## Mo substituting for Cu at the (112)[1-10] symmetric tilt grain boundary in θ-CuAl2, substituting on the most compressed Cu site, one solute atom per 0.83 nm²
r²SCAN results
remark: not checked against measurements
segregation energy from a substitutional site in bulk CuAl2 (negative if bound): -0.68 eV

## an extra Sc atom in amorphous sp²-bonded BN, charge +3, Fermi level at mid-gap, mean over cells' lowest sites
HSE06 on r2SCAN geometries results
remark: not checked against measurements; the glass is a bond-switching model; the glass settled further in some cells; this method may prefer other sites
solution energy (against a free Sc atom): -4.35 eV

## aminated m-HfO2(001) with 3.8 bridging NH2/nm² and 3.8 bridging OH/nm², O atom (bonded to H and C; donating an H bond to N, donating an H bond to O) of intact adsorbed acetylacetone (enol), surface coverage 0.95 nm⁻²
PBEsol ΔSCF on r2SCAN+rVV10 geometries results
remark: its lab check passed, but had no case like this; the surface is metastable, as it has a lower form; at best metastable, as a reacted form is lower
core-level O 1s binding energy (from the vacuum level of the adsorbate-free surface, calibrated to one measured line): 538.54 eV
core-level O 1s binding-energy shift (relative to the substrate's own line): 3.72 eV

## Si40C44H60 model of a-SiC:H at 42 at% H, reaction Si-Si + H2S → Si-SH + H-Si of one molecule with one Si-Si bond, at a single typical bond 2.39 Å long, where the attacked atom has 1 Si–H, 2 Si–C and 1 Si–Si bonds and the leaving atom has 2 Si–C and 2 Si–Si, its back-bonds at 95°, 115° and 130° to the reacting bond
r2SCAN+rVV10 results
remark: this method missed its lab check on reaction energies; the glass is a bond-switching model
free energy of reaction (each gas at 1 bar, 25 °C): 1.84 eV
free energy of reaction (each gas at 1 bar, 400 °C): 2.49 eV
free energy of reaction (each gas at 1 bar, 900 °C): 3.30 eV